Calculated properties

formula & system & method & remark & ΔE$_{mix}$ vs. isostructural 2D Bi$_2$Te$_2$Se and 2D Bi$_2$S$_2$Se [meV atom⁻¹] \\
\hline
Bi2TeSSe & sheet & GGA-PBEsol & doubtful: the cell and its end members may not have kept one structure & 31.95 \\
Bi6Te5SSe3 & sheet & GGA-PBE & doubtful: the cell and its end members may not have kept one structure & 11.53 \\